DFT results

SiC (F-43m), Si-site Sc in the core of the 90° Si-core Shockley partial, Burgers vector 1/6⟨112⟩, line along ⟨110⟩, glide plane (111), core structure: glide set, with the double-period reconstruction, one defect per 12.3 Å of line by r2SCAN meta-GGA => nearest-neighbor distance of Sc at the dislocation core, charge state +1 2.11 angstrom, Löwdin charge on Sc at the dislocation core in charge state +1 0.95 e, core-centre distance of the minimum-energy site, charge +1 0.5 angstrom, excess Voronoi volume of its most stable site in the clean dislocation core, for charge state +1 10.9 %